Calculated properties

## MnCo2Ge in Fm-3m, Ni substituting for Co, 25% Ni
vdW-DF-C09 results
near-Fermi-level density of states (DOS, window half-width ≈ 0.4 eV): 0.592 states/eV per atom
net spin magnetisation per cell: 9.996 Bohr magnetons
maximum local spin moment: 3.103 Bohr magnetons

## Ta$_3$NiSi$_4$ in Pm, #6
AM05 results
near-Fermi-level density of states (DOS, window half-width ≈ 0.4 eV): 0.434 states/eV per atom

## W$_3$Mo$_2$C$_2$P$_3$ in P3m1, #156, point defect Ta$_\text{Mo}$ (site 2 of 2), 25% Ta
DFT-r2SCAN results
near-Fermi-level density of states (DOS, window half-width ≈ 0.4 eV): 0.323 states/eV per atom

## Ti$_3$Nb$_2$N$_5$ in I4/mmm, #139, point defect P$_\text{N}$ (next to 6 Ti), 20% P
DFT-r2SCAN results
near-Fermi-level density of states (DOS, window half-width ≈ 0.4 eV): 0.428 states/eV per atom